Within PBEsol on r2SCAN geometries, Sb on Ta's site in Ta4N5 (space group I4/m) (rich limits set by the pure elements or spontaneous vacancies, ignoring other compounds) (remark: not checked against measurements) is found to have a defect formation energy of dissolved Sb, Ta-rich chemical potentials, bulk Sb reference of 6.64 eV and a defect formation energy of dissolved Sb, N-rich chemical potentials, bulk Sb reference of 3.81 eV.
Cl trapped at a vacancy of N in hafnium nitride (HfN) (space group Fm-3m, #225) (Cl coordination: 6 Hf + 12 N, vacancy E_f included, Cl ref.: HCl with H2 evolved, N ref.: pure element) was studied in r²SCAN (remark: not checked against measurements), where its solution energy E_sol excluding zero-point energy equals 6.41 eV and its solution energy E_sol including zero-point energy equals 6.42 eV.
Cl trapped at a vacancy of Zr in zirconium disilicide (ZrSi2) (space group Cmcm, #63) (Cl in V_Zr (3 Zr, 7 Si nearby), displaced host Si, solution energy with vacancy formation, Cl from HCl, H2 released, μ_Zr = elemental Zr) was studied in PBEsol on rescaled r2SCAN geometries (remark: not checked against measurements), where its solution energy E_sol excluding zero-point energy equals 6.19 eV and its solution energy including r2SCAN zero-point energy equals 6.18 eV.
Within r²SCAN, Ca on Mo's site in MoSi2 (space group I4/mmm) (remark: not checked against measurements; may not be converged with the cell's size) is found to have a dissolution energy of Ca with elemental bulk Ca and Mo as reference states of 4.85 eV.
Within rev-vdW-DF2 on r2SCAN+rVV10 geometries, one Cl2 molecule in organosilicate glass (SiCOH) with one methyl group to each Si (modelled as Si22C22O33H66) (at one cell's lowest site, centred 1.91 Å from the nearest atom of the undisturbed glass, closest contact Cl to H 2.68 Å) (remark: not checked against measurements; the glass is a bond-switching model; for the intact gas, which may also react with the glass) is found to have a solution energy E_sol (gas-phase reference, negative = bound) of -0.39 eV.
Zr at the Al position in rhodium aluminide (RhAl) (space group Pm-3m, #221) (chemical potentials bounded by the elemental phases or spontaneous vacancy formation, competing compounds not considered) was studied in PBEsol on r2SCAN geometries (remark: not checked against measurements), where its defect formation energy of dissolved Zr, Rh-rich chemical potentials, bulk Zr reference equals -1.19 eV and its defect formation energy of dissolved Zr, Al-rich chemical potentials, bulk Zr reference equals 0.74 eV.
Within optB86b-vdW on r2SCAN geometries, Sb at the N position in divanadium nitride (V2N) (space group P-31m, #162) (lowest of the nonequivalent sites, elemental-reference or zero-vacancy-energy bounds for the rich limits, equilibrium with other compounds disregarded) (remark: not checked against measurements) is found to have a defect formation energy of dissolved Sb, V-rich chemical potentials, bulk Sb reference of 5.61 eV and a defect formation energy of dissolved Sb, N-rich chemical potentials, bulk Sb reference of 8.90 eV.
Within RPBE on r2SCAN geometries, the Ga interstitial in tungsten carbide (WC) (space group P-6m2, #187) (remark: not checked against measurements) is found to have a solution energy of Ga relative to bulk Ga of 8.16 eV.
Within r²SCAN, an interstitial Ag in organosilicate glass (SiCOH), CH3/Si = 1/3 (q = +2 e, Fermi level in mid-gap, arithmetic mean over the global-minimum sites of the cells) (remark: not checked against measurements; the glass is a bond-switching model) is found to have a solution energy relative to bulk Ag of 5.82 eV and a solution energy relative to an isolated Ag atom of 2.95 eV.
Within PBEsol on rescaled r2SCAN geometries, P trapped at a vacancy of N in AlTiN2 (space group I4_1/amd, #141) (P in V_N (3 Al, 3 Ti nearby), solution energy with vacancy formation, μ_P from P2(g), μ_N = elemental N) (remark: not checked against measurements) is found to have a solution energy E_sol excluding zero-point energy of 4.12 eV and a solution energy including r2SCAN zero-point energy of 4.19 eV.
Within r2SCAN+rVV10 on rescaled r2SCAN geometries, Br trapped at a vacancy of Rh in RhSi (space group Pnma) (Br next to 6 Si and 1 Rh, including the vacancy's formation, Br taken from Br2 gas, removed Rh referred to the pure element) (remark: not checked against measurements) is found to have a solution energy E_sol excluding zero-point energy of 5.03 eV and a solution energy including r2SCAN zero-point energy of 5.05 eV.
Within PBEsol on r2SCAN geometries, the In interstitial in tantalum nitride (TaN) (space group P-62m, #189) (remark: not checked against measurements; may not be converged with the cell's size; it pushes an atom of N off its site) is found to have a solution energy of In relative to bulk In of 11.60 eV.
B trapped at a vacancy of W in tungsten mononitride (WN) (space group Pm-3m, #221) (3-fold N-coordinated B, relative to the defect-free host, chemical potentials of α-rhombohedral B and pure W) was studied in r²SCAN (remark: not checked against measurements), where its solution energy E_sol excluding zero-point energy equals 2.90 eV.